Computed values

At the GGA-PBEsol level, Ta$_{4}$Cr$_{3}$WN$_{8}$ [P$\bar{6}$m2, hexagonal] shows a density of states within about 0.4 eV of the Fermi level of 0.500 states/eV per atom, a spin polarisation near the Fermi level of 54.17 %, a largest spin moment on one atom of 1.039 μB and an energy of mixing from TaWN2 and TaCrN2 in the P-6m2 structure of -20.87 meV/atom. At the RPBE level, HfTa$_{2}$Mo$_{2}$C$_{5}$ [C2/m, monoclinic] shows a density of states within about 0.4 eV of the Fermi level of 0.326 states/eV per atom. At the LDA level, the Ta$_{Nb}$ defect in NbRu$_{2}$Al [Fm$\bar{3}$m, cubic] (1 out of 8) shows a density of states within about 0.4 eV of the Fermi level of 0.125 states/eV per atom. According to LDA, the Sn$_{Ta}$ defect in TaTi$_{3}$Si$_{4}$ [Pmmm, orthorhombic] (1 out of 4) has a density of states within about 0.4 eV of the Fermi level of 0.575 states/eV per atom. According to r²SCAN, ordered Hf$_{0.5}$Zr$_{0.5}$Si$_{0.5}$Ge$_{0.5}$ [Pmn2$_{1}$, orthorhombic] has a density of states within about 0.4 eV of the Fermi level of 0.252 states/eV per atom. At the WC level, vanadium substituting for Ti (site 2 of 2) in ordered Hf$_{0.5}$Ti$_{0.5}$N [P2/m, monoclinic] (1 out of 6) shows a density of states within about 0.4 eV of the Fermi level of 0.400 states/eV per atom, a spin polarisation near the Fermi level of -0.30 %, a net spin moment of the cell of 1.163 μB and a largest spin moment on one atom of 1.547 μB. According to r²SCAN, the neutral V$_{N}$ defect (site 2 of 2) in Zr$_{2}$CN [P4/mmm, tetragonal] (48-atom host supercell) has a density of states within about 0.4 eV of the Fermi level of 0.238 states/eV per atom. According to r²SCAN, fluorite-type CoSi2 [Fm-3m] has a density of states within about 0.4 eV of the Fermi level of 0.329 states/eV per atom.